First-principles data

## bare θ-TaN(0001), ending in Ta, surface Ta atom (bonded to 3 N, and to 2 C and O of the adsorbate; level with the adsorbate-free surface's top heavy atom; one of 2 alike) beside reacted hexafluoroacetylacetone (enol) (split into C5HF6O2 (on Ta) and H (on Ta)), adsorbate coverage of 1.12 per nm²
r²SCAN ΔSCF on r²SCAN+rVV10 geometries results
remark: its lab check passed, but had no case like this; the surface is metastable, as it has a lower form; other products may be lower
core-level Ta 4f7/2 binding-energy shift (relative to the substrate's own line): -0.60 eV
initial-state part of the Ta 4f7/2 shift (relative to the substrate's own line): -0.29 eV
final-state (screening) part of the Ta 4f7/2 shift (relative to the substrate's own line): -0.31 eV